Computed values

triclinic AsPTe2S4 (P1, No. 1)
functional: r2SCAN
remark: doubtful: it includes the strain energy of another functional's geometry
E_form: -0.07 eV per atom

monoclinic HfV3O8 (C2/m, No. 12)
functional: AM05
remark: doubtful: it includes the strain energy of another functional's geometry
E_form: -2.75 eV per atom

orthorhombic TaNbPd4 (Cmmm, No. 65)
functional: HSE06
E_form: -0.56 eV per atom

rhombohedral Pb3SnSe2Te2 (R3m, No. 160)
functional: r2SCAN
E_form: -0.52 eV per atom

monoclinic Ga2BNP2 (Cm, No. 8)
functional: MS0
remark: doubtful: it includes the strain energy of another functional's geometry
E_form: -0.33 eV per atom

trigonal Pt5SSe4Te5 (P3m1, No. 156)
functional: N12
remark: doubtful: it includes the strain energy of another functional's geometry
E_form: -0.31 eV per atom

tetragonal Co2HfGe2 (I4/mmm, No. 139)
functional: SevenNet-l3i5 (machine-learned potential)
E_form: -0.45 eV per atom

Hf3Sc3Rh4In6 (Amm2)
functional: MACE-MPA-0 (machine-learned potential)
E_form: -0.62 eV per atom

trigonal PbCdSnS3 (P3m1, No. 156)
functional: HSE06
remark: doubtful: it includes the strain energy of another functional's geometry
E_form: -0.47 eV per atom

GeSb2S2Te2 (Pmm2)
functional: r2SCAN
E_form: -0.05 eV per atom

tetragonal Ag2CuAlSe4 (I-4, No. 82)
functional: PET-MAD-S 1.6 (machine-learned potential)
E_form: -0.39 eV per atom

K2CdSnBr6 (R3)
functional: PBEsol
E_form: -1.32 eV per atom

hexagonal Mg2Ga (P-62c, No. 190)
functional: LDA
remark: doubtful: it includes the strain energy of another functional's geometry
E_form: -0.14 eV per atom
lab value: formation enthalpy = -35.1 kJ/mol (referred to solid Mg and solid Ga)

tetragonal Ca2Pd3AgGa4 (P-4m2, No. 115)
functional: MACE-MPA-0 (machine-learned potential)
E_form: -0.63 eV per atom

trigonal ScAuP2Se6 (P-31c, No. 163)
functional: MACE-MPA-0+D3(BJ) (machine-learned potential)
E_form: -0.48 eV per atom

rhombohedral Ta5V2 (R-3m, No. 166)
functional: RPA@r2SCAN
E_form: 0.04 eV per atom